TaW4 [R-3m] (+1% biaxial strain in the (11-20) plane) was studied in HSE, where its calculated bandgap equals 0.00 eV.
Within r2SCAN-L, WVS3Se [#156] (biaxially strained by +0.5% in the (0001) plane) is found to have a calculated bandgap of 0.00 eV.